Q: What does rev-vdW-DF2 give for As substituting for Se (next to 3 W) in TaWSe4 (P-6m2) (under +0.5% of biaxial strain in the (0001) plane, 25% As)?
A: The a-axis length is 3.380 Å, the c-axis lattice parameter is 12.23 Å, the ⟨d_NN⟩ (dopant site, 3-fold coordination) is 2.532 Å and the relative change in volume per atom is -5.256 %.

Q: What does r2SCAN+rVV10 give for the point defect P_Te (3-fold site) in PbSb2Te4 (R-3m, rhombohedral) (on 1 of 16 sublattice sites)?
A: The a-axis length is 4.320 Å, the c-axis lattice parameter is 42.04 Å, the ⟨d_NN⟩ (dopant site, 3-fold coordination) is 2.657 Å and the relative change in volume per atom is -2.941 %.

Task: estimate the DFT-LDA result for GeSi2N4 (R3m, rhombohedral).
Answer: a-axis length 5.543 Å and c-axis lattice parameter 13.65 Å

Task: estimate the DFT (PBE) result for the point defect Se_P in InP (Imm2, orthorhombic) (-1.2% (110) epitaxial strain, dopant fraction 1/16).
Answer: a-axis length 4.155 Å, b lattice parameter 4.325 Å, c-axis lattice parameter 5.876 Å, ⟨d_NN⟩ (dopant site, 4-fold coordination) 2.743 Å and relative change in volume per atom 1.682 %